First-principles data

formula; case; method; remark; QCC C_Q for Zn-67 [MHz]; quadrupolar asymmetry
reduced-density amorphous InGaZnO4 (ρ = 4.75 g cm⁻³); "Zn atom (bonded to 4 O; 3.74 Å from the defect) at interstitial H (charge -1; as a hydroxyl; nearest metals Ga at 2.4 Å, Zn at 2.6 Å, In at 2.8 Å, Zn at 3.3 Å and Zn at 3.4 Å)"; DFT (r2SCAN); "such values missed their lab check; a learned potential made the glass; metals trap two of the electrons, and in HSE06 such forms are almost never as stable as charge +1; includes a lasting rearrangement of the glass"; -9.3; 0.72